Simulation summary

When the bond-breaking step HCN* → CH* + N* on fluorine-precovered ruthenium (0001), 7.9 F nm⁻² (surface cell area 1.02 nm²) is calculated with rev-vdW-DF2 (remark: not checked against measurements), the reaction energy (each species adsorbed separately) is -1.29 eV. When Zn(C2H5)2_ads + MoO2F2_ads → Zn(C2H5)2F_ads + MoO2F_ads over Mo(110) is calculated with r²SCAN+rVV10//rev-vdW-DF2 (remark: this method puts whole depositions too far uphill; a bond is so stretched that an adsorbate may be little more than its pieces), the reaction energy (each species adsorbed separately) is -0.14 eV. When the reaction Si-O + HF → Si-F + H-O of one molecule with one Si-O bond in a-SiO2 (normal density, bond-switching model) (mean from a sample of 3 typical bonds) is calculated with r²SCAN+rVV10 (remark: this method missed its lab check on reaction energies; the glass is a bond-switching model), the reaction energy (from the free gas and the empty glass, negative if favourable) is 0.02 eV. We ran rev-vdW-DF2 on *BHCl2 → *BCl2 + *H over Rh(211) (remark: not checked against measurements) and found that its reaction energy (each species adsorbed separately) is -0.25 eV. We ran r²SCAN+rVV10//rev-vdW-DF2 on *CH3C(CH3)NC(CH3)NC(CH2)CH2 → *CH3C(CH2)NC(CH3)NC(CH2)CH2 + *H over Cu(111) (remark: not checked against measurements) and found that its reaction energy (each species adsorbed separately) is -0.19 eV.